First-principles data

[r2SCAN molecular dynamics] SiC (P6_3mc), recoiling C atom, 4H polytype, on one of the polytype's inequivalent sites, bonded to 4 Si, 192-atom cell at 0 K, kicked about 3° off [11-20], 36° from pointing at a bonded neighbour, on a line that passes 0.2 Å from the C atom 3.1 Å ahead, one trajectory after a recoil of 20.6 eV: time of maximum potential energy = 59.2 fs, PKA displacement at the potential energy maximum = 2.94 Å, minimum C–C distance reached in the cell = 1.24 Å, closest approach between any carbon atom and any silicon atom in the cell = 1.37 Å, minimum Si–Si distance reached in the cell = 2.32 Å
[HISS] vacant O site with chlorine introduced, located close to where amorphous Al2O3 meets the (001) face of bixbyite In2O3, 1.2 Å into the amorphous Al2O3 from interface 1 (remark: one site in one model; a lower structure may be missing; not checked against measurements): BE w.r.t. free Cl atom (EF at bixbyite In2O3 VB edge, positive = bound) = -0.15 eV, Cl binding energy Eb (free-atom reference, positive if bound, EF at bixbyite In2O3 midgap) = 1.63 eV, Cl removal energy referenced to the free atom at EF = Ev + Eg of bixbyite In2O3 (positive if bound) = 3.40 eV
[r²SCAN] Pca21-phase ZrO2 with germanium on 6.25% of its cation sites and charge-uncompensated vacancies on 3.12% of its O sites, stress-free, one quasi-random Zr30Ge2O62 cell, uniform polarization reversal with the polar and spacer layers swapping roles (remark: not checked against measurements): polarisation switching barrier = 47.3 meV per formula unit, E_reversed − E_initial (dopants fixed in place) = 36.1 meV per formula unit, spontaneous polarization Ps (half the switched charge along c) = 38.1 μC/cm²
[PBE0-D3(BJ)//ωB97X-D3(BJ)] gaseous Ti(NEt2), name: (diethylamido)titanium (remark: not checked against measurements; a ground state's spin is unsure): first adiabatic ionization energy (cation relaxes to a rearranged structure) = 5.54 eV, electron affinity (vertical) = 0.38 eV, adiabatic electron affinity EA_ad = 0.52 eV
[r2SCAN+rVV10] a-SiO2 with 4.1 surface OH sites per nm², band of the rock of CH3 bonded to Si (mixed with the antisymmetric Si-C stretch of CH3 bonded to Si; the 3rd highest in wavenumber of 3 such; one mode per cell) at the reacting site after the step O-H* + SiMe3Cl → O-SiMe2Cl* + CH4, 1.5 nm² cell (remark: not checked against measurements; one small patch, and a learned potential made the glass; the product may have lower forms): infrared band strength per cell for out-of-plane polarisation = 0.1 km/mol
[HSE06 on r2SCAN geometries] GaAs (F-43m), Zn on Ga's site at the intrinsic stacking fault on (111), charge -1 (remark: not checked against measurements): dopant segregation energy at the site closest to the fault plane, taken from the side of the polar fault with the lower dopant energy, negative values meaning segregation is favored = 0.008 eV, dopant segregation energy at the most favorable site near the fault, taken from the side of the polar fault with the lower dopant energy, negative values meaning segregation is favored = -0.002 eV
[r2SCAN ΔSCF] a-InGaZnO (In:Ga:Zn = 4:2:3), In atom (with a share of the trapped electrons; neighbours O at 2.16, 2.22 and 2.26 Å; H at 2.28 Å; nearest metal In at 2.80 Å; 1.71 Å from the defect) at an O vacancy holding one H (charge -1; as H on metal; the missing O was bonded to 2 In and 1 Zn; nearest metals In at 1.7 Å, In at 2.1 Å, Zn at 2.1 Å, In at 3.4 Å and In at 3.5 Å) (remark: not checked against measurements; a learned potential made the glass; metals trap two of the electrons, and in HSE06 such forms are almost never as stable as charge +1; without the cell's charged background, about 0.2 eV higher per unit of positive charge): ΔBE(In 3d) relative to the In mean in the defect-free film = 0.17 eV
[rev-vdW-DF2] the reaction Ru(chd)(CO)2* → Ru(CO)2* + chd* on Ru(10-11), chd: 1,3-cyclohexadiene (remark: this method puts whole depositions too far uphill): reaction energy relative to isolated adsorbed species, without coadsorbate interactions = -0.50 eV
[DD-RSH-CAM] cristobalite-like GeSe2 (I-42d), zinc at the germanium position (ZnGe): nearest-neighbour distance dNN of Zn (neighbour: Se), charge 0 = 2.32 Å, off-center distance of the Zn dopant, charge state 0 = 1.10 Å, nearest-neighbour distance dNN of Zn (neighbour: Se), charge -2 = 2.44 Å, off-center distance of the Zn dopant, charge state -2 = 0.01 Å
[r2SCAN+rVV10] H-covered (000-1) surface of AlN, reaction Ga(C2H5)3(g) + H* → Ga(C2H5)2* + C2H6(g) (exchange with a surface group; the molecule's C atom bonds to the surface group's H atom, and the rest of the molecule stays on the surface) at a surface N atom, H on three top atoms in four, 1.00 nm² cell (remark: not checked against measurements): Ea from the adsorbed state = 1.23 eV, energy of the transition state above the separated reactants = -0.59 eV, reverse activation barrier measured from the adsorbed final state = 0.88 eV
[r²SCAN] a Si dangling bond (backed by two C and one N) near the interface of nitrided SiO2 on 4H-SiC(11-20), 0.6 Å into the 4H-SiC from interface 2, total charge 0, reaction: Si• + H2O → Si-OH + H (remark: one path at one site in one model; the bonds that change differ from those named; an end point may not be fully relaxed; not checked against measurements): ETS relative to neutral DB + H2O(g) = 0.64 eV, ΔEFS vs. DB⁰ + H2O(g) = -0.14 eV
[ωB97M-V//ωB97X-D3(BJ)] the gas-phase dissociation ReO3H⁻ → ReO3⁻ + H (remark: not checked against measurements): reaction energy for dissociation at 0 K = 1.64 eV
[r²SCAN] a-InGaO (In:Ga = 3:1), O atom (bonded to 2 In and 1 Ga; 3.25 Å from the defect) at an O vacancy (charge 0; the missing O was bonded to 1 In and 2 Ga; nearest metals Ga at 1.6 Å, Ga at 1.9 Å, In at 2.0 Å, Ga at 3.2 Å and In at 3.2 Å) (remark: such values missed their lab check; a learned potential made the glass): C_Q (e²qQ/h) of ¹⁷O = 4.22 MHz, η (EFG) = 0.02
[LAK on r2SCAN geometries] a-InGaZnO (In:Ga:Zn = 1:2:1), O atom (bonded to 1 In and 2 Ga at 1.85 to 2.22 Å), defect-free, quenched sample 2 (remark: such values missed their lab check; a learned potential made the glass): C_Q (e²qQ/h) of ¹⁷O = 5.99 MHz
[LAK + Landauer transport] S substituting for Al at the Σ3 (111)[1-10] symmetric tilt grain boundary in CsCl-type RuAl, 1.62 solute atoms per nm² (remark: the same calculation in r2SCAN missed its lab check on pure metals' clean boundaries; may not be converged): segregation-induced change in GB specific resistance = -0.070 fΩ m², area-normalized resistance = 1.46 fΩ m², mean electron reflectance = 66.8 %, area-normalised Landauer conductance, G/A = 0.4593 ×10¹⁵ S/m²
[LDA] polar orthorhombic (Pca21) HfO2 with Mg on 3.12% of the cation sites and compensating vacancies on 1.56% of the O sites, stress-free, one quasi-random Hf31MgO63 cell, single domain, axis 1 the long one and 3 along the polarization as counted from fluorite (remark: not checked against measurements): elastic stiffness constant C44 = 89 GPa, elastic stiffness constant C55 = 92 GPa, elastic stiffness constant C66 = 132 GPa